{"formula": "PbCuO2", "sg": "Cmmm", "xc": "DFT-PBEsol", "density [g/cm³]": 9.187, "mean distance to the nearest neighbour [Å]": 2.099, "lattice constant a [Å]": 5.557, "lattice constant b [Å]": 11.31, "lattice constant c [Å]": 3.482, "mean distance from the Pb site to its 8 nearest neighbours [Å]": 2.664}
{"formula": "Pb3SSeTe", "sg": "P3m1", "xc": "DFT-PBEsol", "density [g/cm³]": 8.202, "mean distance to the nearest neighbour [Å]": 3.035, "lattice constant a [Å]": 4.346, "lattice constant c [Å]": 10.65, "mean distance from the Pb site to its 6 nearest neighbours [Å]": 3.076}